Compound; Symmetry; System; Method; Remark; Result
a Si vacancy near the interface of SiO2 on Si(110); -; 6.7 Å into the Si from interface 1, at a site bonded to 4 Si; HSE06 hybrid DFT; one site in one model; "net spin polarization N↑ − N↓ in charge state +2 0.00 μ_B; R_min(Si-Si) across the vacancy (charge +2) 3.48 Å"
Pt_Si defect 4.6 Å beneath the Si/Ti-terminated (131) surface of C54 TiSi2; -; axes a < b < c; rev-vdW-DF2; this method missed its lab check on pure metals; substitution energy of Pt for Si relative to bulk Pt and bulk Si 0.75 eV
process TiCl2I(g) + e⁻ → TiCl2(g) + I⁺(g) + 2e⁻; -; -; PBE0-D3(BJ)//ωB97X-D3(BJ); "not checked against measurements; includes a large, rough spin-orbit shift"; minimum energy thermochemically required for the reaction at 0 K 13.40 eV
gas-phase dissociative ionization e⁻ + Si(NH2)(NMe2) → Si(NH2) + NMe2⁺ + 2 e⁻; -; -; ωB97M-V//ωB97X-D3(BJ); "not checked against measurements; a ground state's spin is unsure; the ion is taken intact, though it has a lower isomer"; minimum energy thermochemically required for the reaction at 0 K 12.60 eV
layered hexagonal (held flat) AlN with Zn on 16.7% of the cation sites and Ti on 16.7% of the cation sites; -; stress-free, one quasi-random Al32Zn8Ti8N48 cell; DFT (PBEsol); not checked against measurements; energy difference from the wurtzite phase, E − E_wurtzite 120.6 meV per formula unit
AlN (aluminum nitride); #186; ordered alloy with Ca substituting for 1 of 8 Al atoms, wurtzite structure, neutral Al7CaN8 cell of symmetry Cm, in shear on (10-10) along [-12-10], other stresses relaxed; r2SCAN meta-GGA; the cell distorts with no load, and only one orientation of that was followed; "E_strain at shear strain γ = 1.4% 0.6 meV atom⁻¹; E_strain at shear strain γ = 3.5% 4.0 meV atom⁻¹; E_strain at shear strain γ = 7% 15.8 meV atom⁻¹; E_strain at shear strain γ = 10.5% 34.1 meV atom⁻¹; E_strain at shear strain γ = 14% 57.7 meV atom⁻¹; E_strain at shear strain γ = 17.5% 84.9 meV atom⁻¹"
the gas-phase reaction MoF5(NEt2) → MoF5 + NEt2; -; -; r2SCAN-D4//PBE0-D3(BJ); not checked against measurements; BDE_298 222.5 kJ mol⁻¹
two-atom system of uncharged Ca and W in free space; -; lowest electronic state found, relative to the separate atoms; scalar-relativistic PBE0; not checked against measurements; "pair interaction energy at an interatomic distance of 0.7 Å 621.8 eV; pair interaction energy at an interatomic distance of 0.8 Å 370.1 eV; pair interaction energy at an interatomic distance of 0.9 Å 225.9 eV"
amorphous SiO2 surface with 4.1 OH groups per nm²; -; band of the O-H stretch of hydrogen-bonded OH bonded to Si (one mode per cell) at the reacting site before the step O-H* + O-MoCl4* → (O)2MoCl3* + HCl (earlier: MoCl5 binds at O-H and loses Cl as HCl), 1.5 nm² cell; r2SCAN+rVV10; "not checked against measurements; one small patch, and a learned potential made the glass"; surface-normal component of the infrared intensity per cell 3.5 km/mol
gaseous Ga2(C4H7O3)2(Me)4 in the saturated vapor over solid Ga2(C4H7O3)2(Me)4 (C4H7O3 has SMILES COC(=O)C(C)[O-]); -; molecular crystal, space group P21/c, 2 formula units per primitive cell; r2SCAN-D4//rev-vdW-DF2; "the same calculation in rev-vdW-DF2 missed its lab check on differences between like compounds; melting and decomposition are ignored; this method overstates metal-organics' vapor pressures, on average over tenfold"; mol. frac. at temp. where VP is 1 Torr 0.97
a-InZnO (In:Zn = 5:1); -; "O atom (bonded to 3 In; 2.65 Å from the defect) at interstitial H (charge +1; as a hydroxyl; nearest metals In at 2.6 Å, In at 2.7 Å, In at 2.9 Å, In at 3.0 Å and In at 3.2 Å)"; LAK on r2SCAN geometries; "such values missed their lab check; a learned potential made the glass"; nuclear quadrupole coupling constant C_Q of ¹⁷O 4.67 MHz
native oxide of tungsten, modeled as amorphous WO3 with 4.1 OH per nm²; -; "reaction O-H* + Hf(NMe2)4 → O-Hf(NMe2)3* + HNMe2 (Hf(NMe2)4 = tetrakis(dimethylamido)hafnium) at a full inhibitor layer of acetic acid (bound by AcOH + OH* → C2H3O2* + H2O; 3.4 per nm²), 1.46 nm² cell"; HSE06-D3(BJ)//r2SCAN+rVV10; "not checked against measurements; its electronic state is in doubt; may be too low, as electrons probably enter the slab's coarsely sampled conduction band; one patch of a glass that a learned potential made"; "E(adsorbed products) − E(separated reactants) -1.34 eV; ΔE_r for non-interacting reactants going to non-interacting products -1.20 eV"
unpassivated Mo(110) surface; -; "reaction NMe2* + H* → HNMe2 (ligand's removal by adsorbed hydrogen; following HNMe2 → NMe2* + H*), 1.12 nm² cell"; RPBE//r2SCAN+rVV10; "not checked against measurements; its electronic state is in doubt"; reverse barrier from the adsorbed products 1.05 eV
a-SiN:H with 20 at.% H (Si44N62H26 model); -; reaction Si-N + HF → Si-F + H-N of one molecule with one Si-N bond, at one 1.86 Å bond picked for a low product, with the attacked Si bonded to 4 N, and the leaving N to 3 Si at angles of 120° and 128° to the bond; PBE0-D3(BJ) on r2SCAN+rVV10 geometries; "barely checked against measurements; the glass is a bond-switching model; probably about 0.2 eV too low, to judge by coupled cluster on molecules"; "E_TS (vs. free gas + empty glass) 0.87 eV; barrier to reaction from the molecule's energetically most favourable state beside the bond 0.71 eV"
a-In–Ga–Zn–O with cation ratio In:Ga:Zn = 2:1:3; -; "In atom (neighbours O at 2.08, 2.12, 2.19, 2.29 and 2.40 Å; nearest metal Zn at 3.35 Å; 4.86 Å from the defect) at an O vacancy (charge +1; the missing O was bonded to 1 Ga and 3 Zn; nearest metals Ga at 1.8 Å, Zn at 1.9 Å, Zn at 2.4 Å, Zn at 2.4 Å and Zn at 3.3 Å)"; HSE06 on r2SCAN geometries; "not checked against measurements; a learned potential made the glass; it may ionize in a larger cell; this method's Ga and In couplings were 30 to 70% too small in two measured radicals; the isotropic part lacks core polarization; this form is never the stable one in HSE06"; "a_iso(¹¹⁵In) 83.0 MHz; smallest-magnitude principal value of the ¹¹⁵In hyperfine tensor 80.0 MHz; principal ¹¹⁵In hyperfine coupling constant of intermediate magnitude 80.0 MHz; ¹¹⁵In hyperfine coupling tensor principal component (largest in magnitude) 88.0 MHz"
[Zr(HPO4)(H2PO4)(OH)(H2O)4]⁰(aq); -; "pentagonal bipyramidal, singlet, ligand bound by 2 phosphoryl O, protonated at phosphoryl O ×3; ligand, in any protonation state: phosphate"; B3LYP-D4/C-PCM with no outer waters; -; "shortest bond length from Zr to the ligand's phosphoryl O 2.078 Å; longest bond length from Zr to the ligand's phosphoryl O 2.120 Å; Zr–OH bond length 1.952 Å; shortest Zr–OH2 bond length 2.276 Å; largest Zr–O_w bond distance 2.334 Å"